Calculated properties

Calculations on an O atom (bonded to 4 In; 2.44 Å from the defect) at two interstitial H from a split H2 (charge 0; as one H on metal and a hydroxyl; the metals nearest to either H are In at 1.9 Å, In at 2.4 Å, Ga at 2.4 Å, In at 2.5 Å and In at 2.9 Å) in amorphous In-Ga mixed oxide with a molar In-to-Ga ratio of 3:1 with r2SCAN (remark: not checked against measurements; a learned potential made the glass; with the core hole its sign may differ) yield an initial-state O 1s core-level shift (CLS) from the mean O binding energy in the defect-free film of 0.20 eV and an initial-state contribution to the O 1s binding energy shift, referenced to the same atom with no defect present of -0.23 eV.

Calculations on the gas-phase protolysis NbH3Cp2 + HCOOH → NbH3(HCOO)Cp + CpH with ωB97X-D3(BJ) yield an interatomic distance R(Nb-O) of the newly created bond in the first product of 2.17 Å, a MBO(Nb–O) for the new bond in the first product of 0.85, a Nb Hirshfeld charge (first product) of 0.56 e, a H-C bond length in the second product (bond formed by the reaction) of 1.11 Å and a Mayer bond order of the new H-C bond in the second product of 0.92.

Calculations on a bismuth substitutional neighboring a carbon substitutional in diamond cubic elemental silicon in Fd-3m (net spin 0 μB at charge +1 and 1 μB at charge 0) with r2SCAN + one-dimensional multiphonon theory with HSE06 coupling (remark: from an extrapolated curve; near or past the s-wave limit, so it only shows fast capture; such values missed their lab check badly, and real capture can be far faster) yield a σn (direct multiphonon, 300 K, q = +1) of 1.1e-13 cm².

With r2SCAN ΔSCF on r2SCAN+rVV10 geometries, we obtain for an Al atom (in C4H10AlO; bonded to O and C, and to 2 O of the surface) of the adsorbed product of the step O-H* + AlMe2(OiPr) → O-AlMe(OiPr)* + CH4 on hydroxylated wurtzite ZnO(10-10), with 3.0 terminal OH, 3.0 bridging OH and 3.0 H2O per nm² (coverage 0.75 per nm²) (remark: its lab check passed, but had no case like this; its calibration, in a metal, may not carry over; the product may have lower forms) a binding energy Eb of the aluminum 2p3/2 level with respect to the vacuum level of the surface without adsorbates (calibrated to one measured line) of 78.22 eV.

With HSE06-D3//r2SCAN+rVV10, we obtain for O2 adsorbed on fluorinated rutile GeO2(110), with 5.6 terminal F and 5.6 bridging F per nm² (coverage 0.93 per nm², intact) (remark: not checked against measurements; depends on the slab's thickness) an adsorption energy (negative if bound) of -0.10 eV.

With PBEsol on rescaled r2SCAN geometries, we obtain for N trapped at a vacancy of W in WC in P-6m2 (N next to 5 W and 1 C, host C displaced off the lattice sites, including the vacancy's formation, N taken from N2 gas, removed W referred to the pure element) (remark: not checked against measurements) a solution energy E_sol excluding zero-point energy of 5.83 eV and a solution energy including r2SCAN zero-point energy of 5.86 eV.

Calculations on the elementary step RhCl(CO)2* → RhCl(CO)* + CO* on Rh(211) at an Cl precoverage of 5.6 nm⁻² (1.07 nm² cell) with r2SCAN+rVV10//rev-vdW-DF2 (remark: the same calculation in rev-vdW-DF2 missed its lab check on clean surfaces' barriers; the layer rearranges into a higher form than its reference, and a lower one may exist; the slab's lower magnetic state isn't used) yield an activation energy (Ea) relative to the adsorbed reactant state of 0.35 eV and a change in transition-state energy from the clean surface, with both energies relative to the gas of 1.55 eV.

Calculations on an O atom (bonded to 3 In and 1 Zn; 3.68 Å from the defect) at interstitial H (charge -1; as a hydroxyl; nearest metals Zn at 2.4 Å, Zn at 2.5 Å, Zn at 2.8 Å, Zn at 2.8 Å and Zn at 2.8 Å) in amorphous In-Zn mixed oxide with a molar In-to-Zn ratio of 1:1 with HSE06 on r2SCAN geometries (remark: such values missed their lab check; a learned potential made the glass; it may ionize in a larger cell; metals trap two of the electrons, and in HSE06 such forms are almost never as stable as charge +1) yield a ¹⁷O C_Q of -2.41 MHz.